Simulation summary

a-SiN:H with 20 at.% H (Si44N62H26 model), reaction Si-H + H2 → Si-H + H2 of one molecule with one Si-H bond, at one 1.45 Å bond picked as typical, with the attacked Si bonded to 1 H and 3 N, and the leaving H to 1 Si, in the product by r²SCAN+rVV10 (remark: the glass is a bond-switching model) → net atomic charge on the attacked Si (Bader) 2.98 e, q_Bader(attacking H of the molecule) -0.67 e
amorphous SiO2 with 4.1 OH/nm², reaction O-H* + MoO2Cl2 → O-MoO2Cl* + HCl at a full inhibitor layer of pyridine (bound by pyridine → pyridine*; 2.1 per nm²), 1.45 nm² supercell by r²SCAN+rVV10 (remark: one patch of a glass that a learned potential made; the slab has a lower form) → transition-state H–Cl distance (reacting atoms) 1.79 Å, transition-state Mo–O distance (reacting atoms) 2.02 Å, reacting oxygen–hydrogen distance at the transition state, shortest of 3 1.04 Å, reacting O-H distance at the transition state, longest of 3 1.41 Å, transition-state Mo–Cl distance (reacting atoms) 2.60 Å
gas-phase dissociative ionization e⁻ + CoCp(CO) → CoCp + CO⁺ + 2 e⁻ by r²SCAN-D4//ωB97X-D3(BJ) (remark: not checked against measurements) → minimum energy thermochemically required for the reaction at 0 K 16.43 eV
AlEt3 adsorbed on bare RuAl(110), coverage 1.00 × 10¹⁴ cm⁻², molecular state by rev-vdW-DF2 (remark: the same calculation in r2SCAN+rVV10 missed its lab check; counts from the monomer, though the vapour can be largely dimers) → energy of adsorption, negative when adsorption is favorable -2.38 eV
the aqueous cleavage of the Zn-O bond of Zn(OH)(H2O)2-OIn(OH)2(H2O) (a cluster model of an oxide of In, Ga, Zn or Sn, such as IGZO or ITO) by HF2⁻, 3 further explicit waters, etchant at 1 mol/L, a path on which the metal first binds the new group by r²SCAN-D4/SMD//B3LYP-D4 (remark: this method missed its lab check; includes the metal's uptake of water; the metal may hold too few waters; forms with a further bridge, which can be much lower, were left out) → free energy of the pre-reaction complex with respect to the isolated reactants at 25 °C -40.1 kJ mol⁻¹, ΔG_TS1 relative to the sum of the isolated reactants (Zn–F bond making, T = 25 °C) -10.0 kJ mol⁻¹, Gibbs free energy of the first intermediate (bond intact, new non-water ligand on the metal) relative to the separated reactants at 25 °C -52.1 kJ mol⁻¹, ΔG(separated reactants → transition state 2) for forming the Zn–F bond at 25 °C -35.1 kJ mol⁻¹, free energy of intermediate 2, with the bond unbroken and a new non-aqua ligand on the metal centre, relative to the isolated reactants at 25 °C -42.0 kJ mol⁻¹, relative Gibbs energy of TS3 (Zn-O scission, 25 °C, separated reactants = 0) -13.5 kJ mol⁻¹
Si40C44H60 model of a-SiC:H at 42 at% H, one Xe atom, most stable site in a single supercell, center 1.5 Å from the nearest unperturbed host atom, shortest guest–host distance d(Xe–H) = 2.42 Å, static by r²SCAN+rVV10 (remark: the glass is a bond-switching model) → highest harmonic vibrational wavenumber of the guest in the rigid glass 120 1/cm, 2nd highest harmonic frequency of the guest (host atoms fixed) 80 1/cm, 3rd largest harmonic wavenumber of the guest species with the host immobilized 80 1/cm
nitrogen-on-oxygen substitutional defect in amorphous indium-gallium-zinc oxide (In:Ga:Zn molar ratio of 3:1:1), O site with Ga–O = 1.83 Å and In–O = 2.07, 2.20 Å before defect formation, EF = E_CBM, chemical potentials from ½N2 and ½O2 by DD-PBE0 (remark: a learned potential made the glass; not checked against measurements, and a related check on crystals missed; one site in one model) → defect formation energy E^f[X^q] for q = +1 5.47 eV, defect formation energy E^f[X^q] for q = -1 4.00 eV
Si(111) with one H bonded to every outermost Si atom, etch step (*Si)SiH2F + HF(g) → *SiH + SiH2F2(g) (HF breaking the last Si-Si back bond), 1.15 nm² surface cell by transition-state theory on r²SCAN+rVV10 (remark: this method missed its lab check on barriers) → log10 of the rate in s⁻¹ at which a free site reacts over the barrier with the gas at 1 Torr, 25 °C -14.2, log10 of the rate in s⁻¹ at which a free site reacts over the barrier with the gas at 1 Torr, 250 °C -7.0, log10 of the rate in s⁻¹ at which a free site reacts over the barrier with the gas at 1 Torr, 600 °C -3.1, base-10 logarithm of the forward rate constant in s⁻¹ at 25 °C, with the adsorbed state as the initial state -9.5, base-10 logarithm of the forward rate constant in s⁻¹ at 250 °C, with the adsorbed state as the initial state -0.5, base-10 logarithm of the forward rate constant in s⁻¹ at 600 °C, with the adsorbed state as the initial state 4.2
the reaction WO2Cl2* + SiH3* → WO2Cl* + SiH3Cl* on Si-terminated tetragonal WSi2(112) by optB88-vdW//rev-vdW-DF2 (remark: this method puts whole depositions too far uphill) → energy change of the surface reaction, each species adsorbed on its own 0.49 eV
F-43m GaAs containing 8.1×10²⁰ cm⁻³ of Si_As defects (3.7% of As sites), without spin-orbit coupling, periodic arrangement of neutral dopant atoms, undoped bulk r2SCAN cell dimensions by HSE06 on r²SCAN geometries (remark: not checked against measurements) → VBM energy of the doped crystal relative to the pristine VBM, after alignment at the host cores 0.158 eV, remaining spectral weight at the top of the valence band 94 %, projection of the VBM state onto Si 5.0 %, doping-induced conduction band edge shift (aligned at the host cores) 0.089 eV, remaining spectral weight at the bottom of the conduction band 95 %, proportion of the CBM wavefunction residing on Si 0.6 %
aqueous reaction CH3C(O)OOH + H13FSi9 (SMILES F[Si]12[SiH2][SiH]3[SiH2][SiH]([SiH2][SiH]1[SiH2]3)[SiH2]2) → CH3COOH + H13FOSi9 (SMILES F[Si]12O[SiH2][SiH]3[SiH2][SiH]([SiH2][SiH]1[SiH2]3)[SiH2]2), pure water as a continuum only, non-dissociated solutes at 1 mol/L by DLPNO-CCSD(T)/CBS//B3LYP-D4 plus ωB97M-V/SMD solvation (remark: checked against only a few measurements) → G(products) − G(reactants) at 25 °C -514.6 kJ mol⁻¹
bilayer of GaSe-type Ga2SSe (Se-Ga-Ga-S from the bottom) on H-MoTe2 sliding from AbA BccB to AbA CaaC stacking, bottom-up stacking notation, uppercase anions, strained into a commensurate 1×1 cell by HSE06-D3(BJ) on r²SCAN+rVV10 geometries (remark: not checked against measurements) → change in the potential step ΔV = V(vacuum above) − V(vacuum below) 53.9 mV, reversible 2D polarisation P⊥ (half the absolute change in perpendicular dipole moment per unit area) 0.239 pC/m
substitutional W at a site 2.4 Å below the Al(111) surface by BEEF-vdW on rescaled rev-vdW-DF2 geometries (remark: the same calculation in rev-vdW-DF2 missed its lab check on pure metals) → substitution energy of W for Al relative to bulk W and bulk Al -0.04 eV, seg. energy (ref. like site at depth 4.7 Å, negative favors this site) 0.38 eV
HCl-exposed a-HfO2 (initially 6.7 OH/nm²), HCl uptake 5.0 nm⁻², 1.20 nm² surface cell by RPBE//r²SCAN+rVV10 (remark: a rebuilt layer, which a real surface needn't reach; one patch of a glass that a learned potential made) → surface-modification-induced change in vacuum level relative to the electrostatic potential at the slab center 1.43 eV
a free-standing (110) film of 4 cation layers cut from anatase (I41/amd) TiO2, bare by r²SCAN+rVV10 (remark: the same calculation in HSE06 missed its lab check; the k-mesh can miss a band edge) → ionization energy from the bulk VBM averaged over both surfaces 7.11 eV
amorphous oxide of In and Ga in the atomic ratio 1:5, Ga atom (bonded to 5 O; 2.83 Å from the defect) at interstitial H (charge -1; as a hydroxyl; nearest metals Ga at 2.6 Å, Ga at 2.6 Å, Ga at 2.7 Å, Ga at 2.8 Å and Ga at 2.8 Å) by r2SCAN (remark: such values missed their lab check; a learned potential made the glass; metals trap two of the electrons, and in HSE06 such forms are almost never as stable as charge +1; includes a lasting rearrangement of the glass) → C_Q(⁷¹Ga) 9.9 MHz, electric-field-gradient (EFG) asymmetry η 0.57